Q: What does r²SCAN on r²SCAN+rVV10 geometries give for a Mo atom (in Cl3Mo; bonded to 3 Cl, and to 3 Mo of the surface) of the adsorbed product of the step MoCl4* → MoCl3* + Cl* (earlier: MoCl5 dissociates at its bond to Cl) on pristine molybdenum (110) substrate (adsorbate coverage of 0.89 per nm²) (remark: the product may have lower forms)?
A: The Bader charge of Mo (ground state) is 0.60 e, the Bader charge of Mo (with the core hole, counting its charge) is 0.27 e and the adsorbate's gain of Bader electrons with the core hole (which overstates the charge transfer) is 1.24.